Calculated properties

crystal & symmetry & case & functional & relative RPA total energy of the chalcopyrite-type structure [meV per atom] & abs(ΔE$_{RPA}$) vs. the chalcopyrite phase [meV per atom] \\
\hline
SnMgN$_{2}$ & R-3m, No. 166 & type: chalcopyrite & the RPA on a second structure type (on r2SCAN's orbitals) & -26 & 26 \\